LaMnSbO (P4/nmm) by r2SCAN+rVV10 => density 6.47 g/cm³, energy above competing phases -103 meV/atom, cohesive energy 5.38 eV/atom
TlBiSe2 (R-3m) by DFT (PBE) => density 7.69 g/cm³, energy above competing phases -66 meV/atom, cohesive energy 2.89 eV/atom
RbNiBr3 (Pm-3m) by r2SCAN meta-GGA => density 4.69 g/cm³, energy above competing phases 66 meV/atom, cohesive energy 3.05 eV/atom
NaYBe4N4 (I4/mcm) by r2SCAN meta-GGA => density 3.19 g/cm³, energy above competing phases 24 meV/atom, cohesive energy 5.16 eV/atom
CaAl2Se4 (I-4) by r2SCAN+rVV10 => density 3.76 g/cm³, energy above competing phases 50 meV/atom, cohesive energy 4.28 eV/atom
AgHgSBr (Pmma) by r2SCAN+D4 => density 6.58 g/cm³, energy above competing phases -19 meV/atom [experiment: AgHgSBr (orthorhombic): density = 6.59 g/cm³ (X-ray density)]
CrNiRh (Cmcm) by r2SCAN meta-GGA => density 9.47 g/cm³, energy above competing phases 53 meV/atom, cohesive energy 4.57 eV/atom, states at Fermi level 1.01 per eV per atom
antiperovskite Fe3SnC by r2SCAN meta-GGA => density 8.17 g/cm³, energy above competing phases 171 meV/atom, cohesive energy 4.80 eV/atom, states at Fermi level 0.42 per eV per atom
Cs2PaUO6 (Fm-3m) by r2SCAN+U => density 8.05 g/cm³, energy above competing phases 0 meV/atom
Lu3Rh3As2 (P-62m) by r2SCAN meta-GGA => density 11.05 g/cm³, energy above competing phases -14 meV/atom, cohesive energy 5.56 eV/atom, states at Fermi level 0.27 per eV per atom
Rb2MgHfS4 (C2) by r2SCAN+rVV10 => density 3.40 g/cm³, energy above competing phases 111 meV/atom, cohesive energy 4.42 eV/atom
PdSe2 (Pa-3) by r2SCAN meta-GGA => density 7.24 g/cm³, energy above competing phases 43 meV/atom, cohesive energy 3.33 eV/atom, states at Fermi level 0.60 per eV per atom [experiment: PdSe2 (distorted pyrite-type orthorhombic, Pbca): density = 6.77 g/cm³]
YCo2Si5 (P4mm) by r2SCAN meta-GGA => density 5.03 g/cm³, cohesive energy 5.07 eV/atom, states at Fermi level 0.238 per eV per atom
CsNiO2 (Cmcm) by r2SCAN meta-GGA => density 4.39 g/cm³, energy above competing phases 28 meV/atom, cohesive energy 4.05 eV/atom, states at Fermi level 0.26 per eV per atom
BaCr2O4 (Fd-3m) by DFT (PBE) => density 5.36 g/cm³, cohesive energy 5.27 eV/atom [experiment: BaCr2O4 (orthorhombic): density = 4.9 g/cm³]
Cs2MnFe(CN)6 (Fm-3m) by r2SCAN+rVV10 => density 3.11 g/cm³, energy above competing phases 13 meV/atom, cohesive energy 5.60 eV/atom
TaWFe2B2 (Pmn21) by r2SCAN meta-GGA => density 12.79 g/cm³, cohesive energy 6.71 eV/atom, states at Fermi level 0.382 per eV per atom
YGa6 (P4/nbm) by DFT (PBE) => density 6.17 g/cm³, energy above competing phases -16 meV/atom, cohesive energy 3.17 eV/atom, states at Fermi level 0.18 per eV per atom
LiZrNi2H5 (P4/mmm) by DFT (PBEsol) => density 5.43 g/cm³, states at Fermi level 0.18 per eV per atom
Li4MoO5 (P-1) by r2SCAN meta-GGA => density 3.85 g/cm³, energy above competing phases 11 meV/atom, cohesive energy 4.90 eV/atom
VO2 (I4_1/amd), no spin by r2SCAN meta-GGA => density 4.38 g/cm³, cohesive energy 5.94 eV/atom, states at Fermi level 1.281 per eV per atom [experiment: VO2 (monoclinic, P21/c): cohesive energy = 5.9241 eV per atom (0 K); VO2 (monoclinic, P21/c): density = 4.65 g/cm³ (X-ray density)]
AlZrBO5 (C2/c) by DFT (PBE) => density 4.70 g/cm³, energy above competing phases 93 meV/atom, cohesive energy 6.82 eV/atom
Cr2O3 (R-3c) by r2SCAN+U+rVV10 => density 5.24 g/cm³, energy above competing phases -178 meV/atom [experiment: density = 5.22 g/cm³ (296 K, bulk)]
C16 Zr2Fe by DFT (PBE) => density 7.06 g/cm³, energy above competing phases 10 meV/atom, cohesive energy 5.92 eV/atom, states at Fermi level 0.95 per eV per atom